Computed values

compound	symmetry	functional	remark	result
Ba2SrCu3O6	C2/m	PBEsol	doubtful: the average over energy may be far from the value at the Fermi level itself, and can even change the other way	density of states within about 0.4 eV of the Fermi level 0.276 states/eV per atom
PtFe₂Pd	P4/mmm, #123	r2SCAN+SOC	-	density of states within about 0.4 eV of the Fermi level 0.638 states/eV per atom; largest spin moment on one atom 3.232 μB; largest orbital moment on one atom, in size 0.092 μB
HfZrTiTe₃S₃	P1, #1	rVV10	-	density of states within about 0.4 eV of the Fermi level 0.348 states/eV per atom; highest zone-centre vibration of the computed cell 297.4 cm⁻¹; energy of mixing from HfZrTiS6 and HfZrTiTe6 in the P312 structure 14.37 meV/atom
Hf₂ZrTe₅Se	Cm, #8	rVV10	-	density of states within about 0.4 eV of the Fermi level 0.287 states/eV per atom